We ran ωB97M-V//ωB97X-D3(BJ) on the TaFCl₃ + Cl⁻ channel of DEA to gaseous TaFCl₄ (remark: not checked against measurements) and found that its thermodynamic threshold (T = 0 K) is 0.16 eV.
We ran scalar-relativistic r2SCAN on an isolated pair of neutral Cu and Pt atoms (lowest electronic state found, spin-unrestricted) and found that its expectation value of the S² operator with the atoms 0.35 Å apart is 0.75, its expectation value of the S² operator with the atoms 0.4 Å apart is 0.75, its expectation value of the S² operator with the atoms 0.45 Å apart is 0.76, its expectation value of the S² operator with the atoms 0.5 Å apart is 0.76, its expectation value of the S² operator with the atoms 0.6 Å apart is 0.76 and its expectation value of the S² operator with the atoms 0.7 Å apart is 0.76.
We ran PBE0-D3(BJ)/SMD//B3LYP-D4 on the aqueous reaction Si(OH)₃-NHSiH₃ + HF₂⁻ (Si–N scission, SiN_x cluster model) (3 further explicit waters, etchant at 1 mol/L, an alternative to the lowest path found, associative path) (remark: this method missed its lab check; ωB97M-V's Si-N barriers are far below those from measured etch rates) and found that its activation free energy at 25 °C (largest rise from the reactants or any earlier minimum) is 65.8 kJ/mol.
We ran HSE06-D3(BJ) on r2SCAN+rVV10 geometries on an antiparallel bilayer of CdBr2 on InSe in AbbA CbA stacking (sites lettered from the bottom, anions in capitals, strained to a common lattice) (remark: not checked against measurements) and found that its change in electrostatic potential from the bottom vacuum to the top vacuum is 72.7 mV.
When the molybdenum–lead neutral-atom pair in isolation (lowest electronic state found, head-on collision, by centre-of-mass energy) is calculated with scalar-relativistic LDA (remark: not checked against measurements), the apsis of the collision at 300 eV is 0.991 Å, the apsis of the collision at 1000 eV is 0.744 Å and the apsis of the collision at 3000 eV is 0.543 Å.
When a Si dangling bond (backed by three C) with added NH2 near the interface of SiO2 on the polar faces of 4H-SiC (0.8 Å into the 4H-SiC from interface 1, the Si face, (0001), of 4H-SiC against SiO2) is calculated with HISS (remark: one site in one model; the site was built around H, so may be tight; a lower structure may be missing; the passivant also bonds to other atoms; not checked against measurements), the passivation reaction energy (negative if exothermic) exchanging atoms with N2 molecules and H2 molecules (Fermi level at mid-gap of 4H-SiC) is -1.96 eV and the passivation reaction energy (negative if exothermic) from NH3, releasing 1/2 H2 (Fermi level at mid-gap of 4H-SiC) is -0.74 eV.
We ran HSE on a vacancy–Zr defect pair (V_O–Zr_Si) in α-quartz silica (charge +1, spin 1/2, about C1 symmetry) (remark: this charge is never the stable one) and found that its spin population summed over all O atoms is 0.26 electrons, its spin population summed over all Si atoms is 0.46 electrons and its spin population summed over all Zr atoms is 0.28 electrons.
We ran r2SCAN-D4//ωB97X-D3(BJ) on gaseous Ru(CO)4(NMe3) (name: tetracarbonyl(trimethylamine)ruthenium) (remark: not checked against measurements) and found that its vertical ionization potential is 7.71 eV, its adiabatic IP is 6.84 eV, its adiabatic electron affinity for forming the anion as weakly bound fragments is 1.22 eV and its anion vertical detachment energy (anion consists of loosely bound fragments) is 2.60 eV.
We ran r²SCAN on interstitial Mo in Dy2O3 (Ia-3) and found that its Bader charge on Mo for defect charge state q = 0 is 0.52 e.
We ran r²SCAN on an O atom (bonded to 2 Ga and 1 Zn; 3.54 Å from the defect) at interstitial H (charge -1; as H on metal; nearest metals Ga at 1.6 Å, Zn at 2.1 Å, Ga at 2.6 Å, Zn at 2.7 Å and Ga at 3.1 Å) in amorphous oxide with a metal composition of In:Ga:Zn = 1:1:2 (remark: such values missed their lab check; a learned potential made the glass; usually not the lowest form at this charge) and found that its C_Q (e²qQ/h) of ¹⁷O is 4.68 MHz and its η (EFG) is 0.88.
When gaseous TaO(OH)3 (name: trihydroxooxotantalum) is calculated with ωB97X-D3(BJ), the zero-point energy is 1.159 eV, the ω_min (harmonic) is 198 1/cm and the maximum harmonic wavenumber ν̃_max is 3955 1/cm.
We ran HSE06 ΔSCF on r2SCAN+rVV10 geometries on a C atom (bonded to 3 H and C; one of 2 alike) of intact adsorbed AlMe2(OiPr) on bare α-Al2O3(0001) (coverage 0.73 per nm²) (remark: its lab check passed, but had no case like this; at best metastable, as a reacted form is lower) and found that its C 1s XPS peak position on a binding-energy scale zeroed at the adsorbate-free surface's vacuum level and calibrated with one measured line is 290.04 eV.
When an O atom (bonded to 3 In and 1 Zn; 2.57 Å from the defect) at interstitial H (charge +1; as a hydroxyl; nearest metals In at 2.6 Å, In at 2.6 Å, In at 2.7 Å, Ga at 2.8 Å and Ga at 2.9 Å) in amorphous oxide with a metal composition of In:Ga:Zn = 3:1:2 is calculated with LAK on r2SCAN geometries (remark: such values missed their lab check; a learned potential made the glass; the sign means little, as η is near 1), the C_Q (e²qQ/h) of ¹⁷O is -2.55 MHz.
We ran PBE0-D3(BJ) on the gas-phase reaction ZnMe(OH) → ZnMe + OH (remark: not checked against measurements) and found that its BDE_298 is 411.1 kJ/mol and its ΔS of reaction at T = 298 K and p = 1 bar is 130 J/(mol K).
We ran RPBE//r2SCAN+rVV10 on the etch step F(g) → F (on its neighbour Si), with the surface's Si-Si parted (the first reaction of F• near the Ge-Si back bond of (*Si)2GeF2; once the site has reacted with 1 F2; Ge in place of the reacting Si atom) on dimer-reconstructed Si(100)-(2×1) surface with each dimer atom capped by one F (1.18 nm² cell) (remark: not checked against measurements) and found that its reaction energy with the separated reactants as the zero of energy is -2.87 eV.
When an O atom (bonded to H and C, and to Rh of the surface) of intact adsorbed EtOH on clean (111) surface of rhodium (coverage 1.01 per nm²) is calculated with PBEsol ΔSCF on r2SCAN+rVV10 geometries, the oxygen 1s electron binding energy below the Fermi level after calibration against a single experimental peak is 532.69 eV.
When Cu on a lattice site in carbon (C) (Fd-3m) (in its lowest form at each charge) is calculated with DD-r2SCAN, the relaxation volume in charge state -1 with the Fermi level at the valence band maximum is 9.2 Å3, the relaxation volume in charge state -1 with the Fermi level at the conduction band minimum is 8.3 Å3, the (dE_f/dε_∥)_min over orientations, (001) biaxial strain, tension positive, q = -1, E_F = E_VBM is -541 meV/%, the maximum dE_f/dε over defect orientations for biaxial tensile strain in the (001) plane, q = -1, E_F at the VBM is -450 meV/%, the dE_f/dε for uniaxial stress ∥ [110] (ε > 0 in tension, q = -1, E_F = E_VBM, min. over orientations) is -346 meV/% and the max. dE_f/dε over orientations (uniaxial stress ∥ [110], tensile ε > 0, q = -1, E_F = E_VBM) is -189 meV/%.
We ran transition-state theory on rev-vdW-DF2//r2SCAN+rVV10 on the reaction Ru(PhEt)(Et-chd) → Ru(PhEt)* + Et-chd* (Ru(PhEt)(Et-chd) = (1-ethyl-1,4-cyclohexadiene)(ethylbenzene)ruthenium) at a full inhibitor layer of pyridine (bound by pyridine → pyridine*; 2.5 per nm²), less one molecule per cell, on bare ruthenium(0001) (1.57 nm² cell, gas at 10 Pa) (remark: not checked against measurements; a by-product's leaving isn't counted; from a constrained structure, not a true saddle; the top may be a constrained point on the way into the layer; with estimated vibrations) and found that its log10(net TOF / s⁻¹) at 150 °C, without competing reactions is 4.1, its log10(net TOF / s⁻¹) at 250 °C, without competing reactions is 4.1 and its log10(net TOF / s⁻¹) at 350 °C, without competing reactions is 3.3.
We ran ωB97M-V/C-PCM//B3LYP-D4 on HF-induced Si–C bond scission in Si(OH)F₂–CH₃ (low-k OSG cluster model) in water (3 further explicit waters, etchant at 1 mol/L, associative path) (remark: this method missed its lab check; the change with temperature is unreliable) and found that its per-bond log10 TST rate (rate in s⁻¹) for 1 M etchant at T = 80 °C is -11.5.
We ran HSE06 on r2SCAN+rVV10 geometries on tetragonal (P42/nmc) Hf0.5Zr0.5O2 with La on 6.25% of the cation sites and compensating vacancies on 1.56% of the O sites (clamped to the polar phase's (111) plane at -3% biaxial strain, in its own lowest orientation, one quasi-random Hf15Zr15La2O63 cell) (remark: not checked against measurements; the tetragonal cell is distorted, and is tetragonal only on average) and found that its calculated E_g (counting any defect levels) is 5.50 eV.
When a Hf atom (bonded to 4 Cl, and to 3 N of the surface) of intact adsorbed HfCl4 on beta-Si₃N₄ (0001) (clean surface) (coverage 0.67 per nm²) is calculated with r2SCAN on r2SCAN+rVV10 geometries (remark: the surface is metastable, as it has a lower form; partly dissociated, with a bond stretched by over 18%; less sure, as electrons probably drifted into a level that the hole pulls down), the atoms-in-molecules (AIM) charge on Hf with the core vacancy present and its charge counted is 2.38 e and the Bader electrons gained by the adsorbate upon core-hole creation (overestimates the charge transfer) is 0.66.
When the reaction Si-C + H2 → Si-H + H-C of one molecule with one Si-C bond in hydrogenated amorphous silicon carbide (SiC:H) with 42% H (modelled as Si40C44H60) (at one 1.89 Å bond picked as typical, with the attacked Si bonded to 4 C, and the leaving C to 2 H and 2 Si at angles of 105°, 107° and 115° to the bond, with the molecule beside it, before it reacts) is calculated with r2SCAN+rVV10 (remark: the glass is a bond-switching model), the net charge on the attacked Si by Bader partitioning is 2.75 e, the QTAIM charge of the leaving C atom is -1.41 e, the atoms-in-molecules (AIM) net charge of the molecule's attacking hydrogen is -0.02 e and the transferred-H Bader charge is 0.00 e.
We ran PBEsol (partly with r2SCAN force constants) + T-matrix and Boltzmann transport on an As atom occupying a N lattice site in aluminum nitride (AlN) (neutral, 1e20 defects/cm³, averaged over directions) (remark: the same calculation in r2SCAN missed its lab check) and found that its lattice thermal conductivity at 300 K with defect scattering from the mass difference only is 151 W m⁻¹ K⁻¹ and its lattice thermal conductivity at 300 K with defect scattering from force-constant changes only is 170 W m⁻¹ K⁻¹.
When the reaction Nb(N(CH3)2)2* → Nb(N(CH3)2)* + N(CH3)2* on Si-terminated NbSi2(10-12) is calculated with rev-vdW-DF2 (remark: this method missed its lab check), the reaction barrier measured from the adsorbed reactant is 0.57 eV.
We ran ωB97X-D3(BJ) on gaseous CF3CH2CH3⁺ (doublet, cation of: 1,1,1-trifluoropropane) and found that its r_min(C–H bond) is 1.090 Å, its length of the longest C–H bond is 1.114 Å, its shortest C–C bond length is 1.463 Å, its largest bonded C–C distance is 1.963 Å and its carbon–fluorine bond length is 1.286 Å.
We ran B3LYP-D4/C-PCM with no outer waters on [Cu(C₂H₅O₇P₂)(H₂O)₄]- in aqueous media (distorted square pyramidal, doublet, ligand bound by 1 phosphoryl O, protonated at alcohol O and phosphoryl O; ligand, in any protonation state: 1-hydroxyethane-1,1-diphosphonate) and found that its highest ν_harm is 3817 1/cm.
We ran TASK on r2SCAN geometries on Si (Fd-3m) with As on 1.56% of the Si sites (7.7×10²⁰ cm⁻³) (periodic array of neutral dopants, at the undoped r2SCAN lattice, no spin-orbit coupling) (remark: not checked against measurements) and found that its rms electron–defect scattering matrix element of the dopant multiplied by supercell volume Ω, for q = 0.58 Å⁻¹ at 0.04 eV from the conduction band edge is 31 eV Å³.
We ran transition-state theory on ωB97M-V//r2SCAN+rVV10 on the reaction Hf(NMe2)4 → HfC8H24N4(H)* (in which the surface's O-H bond parts, with what it took from the surface in brackets; Hf(NMe2)4 = tetrakis(dimethylamido)hafnium) at a full inhibitor layer of 3-hexyne (bound by hexyne + H* → C6H11*; 2.5 per nm²), less one molecule per cell, on amorphous HfO₂ with 6.7 OH per 100 Å² of surface (1.19 nm² cell, gas at 10 Pa) (remark: not checked against measurements; an unconfirmed saddle; one patch of a glass that a learned potential made; with estimated vibrations) and found that its log10[k(250 °C)/s⁻¹] for the adsorbed precursor state reacting is 8.3.
When Cd substituting for Pt at an intrinsic stacking fault (ISF) on (111) in platinum (Pt) (Fm-3m) is calculated with r²SCAN (remark: this method missed its lab check), the change in fault energy per 1% of sites, estimated for a dilute random solid solution is -7.2 mJ/m².
We ran HSE06 (relaxed in HSE06) on Cl_O in low-density a-InGaZnO₄ (5.53 g/cm³) (at an O site originally bonded to Ga at 1.86 Å, Zn at 1.94 Å, In at 2.32 Å, In at 2.40 Å, Fermi level at the conduction band minimum, against ½Cl2 and ½O2) (remark: a learned potential made the glass; not checked against measurements; one site in one model; a lower form of another sort isn't counted) and found that its formation energy in charge state +1 is 2.17 eV.
When an In vacancy in bixbyite indium oxide (on the In site with 6 O neighbours at a mean 2.19 Å, net spin 0 μB at charge -1 and 1 μB at charge -2, in a metastable form at charge -1) is calculated with HISS (remark: one charge is never the lowest (negative U)), the mass-weighted structural difference ΔQ = (Σ m_i ΔR_i²)^½ between charge states -1 and -2 is 6.45 amu^½ Å and the maximum atomic displacement between charge states -1 and -2 is 0.90 Å.
When O at the asymmetric 31° grain boundary (-5 -3 4)/(-3 2 1) in θ-CuAl2 (lowest arrangement found, 3.63 solute atoms per nm²) is calculated with GGA-PBEsol (remark: not checked against measurements; the solute changed the boundary's structure), the mean energy of segregation per solute atom from its most stable position in bulk CuAl₂ (negative if exothermic) is -0.23 eV.